Calculated properties

niobium tin platinum sulfide NbSnPt₂S₈ [C2/m], neutral Vac_S defect (site 3 of 4), simulation box of 24 atoms | r²SCAN+rVV10 | mean outward shift of the defect site's first shell of neighbours 0.011 Å | largest shift of a host atom 0.111 Å
Co-Ga-Al compound Co₃GaAl₃ [R3̄m], neutral Ga_Co defect, simulation box of 28 atoms | GGA-PBEsol | mean outward shift of the defect site's first shell of neighbours 0.092 Å | largest shift of a host atom 0.110 Å
TiCuAl6 [P4/mmm], neutral Al vacancy (next to 8 Al and 4 Cu), 32-atom cell | r²SCAN | mean outward shift of the defect site's first shell of neighbours -0.055 Å | largest shift of a host atom 0.109 Å
iron silicide Fe₁₃Si₃ [Pm3̄m], neutral Vac_Fe defect (site 2 of 4), simulation box of 32 atoms | GGA-PBEsol | mean outward shift of the defect site's first shell of neighbours -0.072 Å | largest shift of a host atom 0.072 Å
Sc14HfTi [Amm2], neutral Sc vacancy (site 1 of 7), 32-atom cell | r²SCAN | mean outward shift of the defect site's first shell of neighbours 0.008 Å | largest shift of a host atom 0.110 Å
Zn4S2SeTe [P-4m2], neutral Se-on-Te antisite, 32-atom cell | HSE | mean outward shift of the defect site's first shell of neighbours -0.124 Å | largest shift of a host atom 0.125 Å
Lu-Cu-Al compound LuCuAl [P31m], neutral Al_Lu defect, simulation box of 27 atoms | r²SCAN | mean outward shift of the defect site's first shell of neighbours -0.071 Å | largest shift of a host atom 0.156 Å
Hg₃Zn₂Se₂Te₃ [Cm], neutral Hg_Zn defect (next to 2 Se and 2 Te), simulation box of 30 atoms | r²SCAN | mean outward shift of the defect site's first shell of neighbours 0.171 Å | largest shift of a host atom 0.182 Å